DFT results

| compound | system | method | remark | energy of segregation from the film centre (negative if exothermic) [eV per Y] |
|---|---|---|---|---|
| a free-standing (-111) film of 6 cation layers cut from monoclinic (P21/c) HfO2 | with 2 H2O taken up on each face, doped with 2 Y for Hf and 1 O vacancy per 44 Å² cell, dopants in the outermost cation layer | PBEsol on r2SCAN+rVV10 geometries | the same calculation in r2SCAN+rVV10 missed its lab check; includes a lasting rearrangement of the host | -0.864 |
| I41/amd TiO2 (anatase) as a freestanding (101) slab 6 cation layers thick | 2×1 cell, bare, doped with 2 Y for Ti and 1 O vacancy per 39 Å² cell, dopants in the second cation layer | r2SCAN on r2SCAN+rVV10 geometries | the same calculation in r2SCAN+rVV10 missed its lab check | -0.201 |
| slab model of the orthorhombic Pca21 Hf0.5Zr0.5O2 (100) surface (free-standing, 6 cation layers) | polar axis c, Hf and Zr in alternate planes, 1×2 cell, bare, doped with 1 Y for Hf and 1 interstitial H per 51 Å² cell, dopants in the outermost cation layer at the face with the lower vacuum level before doping | LDA on r2SCAN+rVV10 geometries | the same calculation in r2SCAN+rVV10 missed its lab check; the doped film is only metastable; the doped film is only metastable with the dopants in the middle | -1.572 |